Q: What does r2SCAN give for Pt3Ge (space group I4/mcm)?
A: The lattice parameter a is 5.536 Å, the c lattice constant is 7.990 Å, the density is 17.85 g/cc, the avg. NN distance rNN is 2.565 Å, the minimum first-shell distance around Ge is 2.498 Å and the longest Ge bond length in the first coordination shell is 3.134 Å.